Calculated properties

Compound, Symmetry, Case, Functional, Remark, Result, expt.
MnP-type nickel monosilicide, Pnma, "(001) surface plane, film thickness 11.2 Å", revPBE, -, electronic density of states near the Fermi level (within about 0.2 eV) 0.398 states/eV per atom, -
VMoN2 (vanadium molybdenum nitride), P-6m2, "(11-20) surface plane, film thickness 6.9 Å", optB88-vdW, -, electronic density of states near the Fermi level (within about 0.2 eV) 0.570 states/eV per atom, -
sodium iron arsenide, P4/nmm, "Cd(Na) center, substitution level 1/8", WC, doubtful: it includes the strain energy of another functional's geometry, substitutional energy 0.9 eV, -
ordered GaP0.8As0.2, Cm, "(010) surface plane, film thickness 5.8 Å", HSE06@PBE, -, calculated electronic band gap 1.0 eV, "bulk GaP0.8As0.2 (alloy, F-43m): band gap = 2.06 eV (polycrystal, indirect, photovoltaic and luminescence)"
CoAu, P4/mmm, -, GGA-PBE, -, magnetic moment 0.9 μB/atom, -
GaAlNAs, P3m1, "(11-20) surface plane, film thickness 7.1 Å", optB88-vdW, -, conduction band minimum below the vacuum level 4.8 eV, -
ilmenite magnesium titanate, -, "(11-20) surface plane, film thickness 10.2 Å", r²SCAN, doubtful: it includes the strain energy of another functional's geometry, surface formation energy 1.5 J/m², -
ordered Mg0.25Zn0.75O, R3m, -, SevenNet-0 (machine-learned potential), -, E_f -1.8 eV/atom, -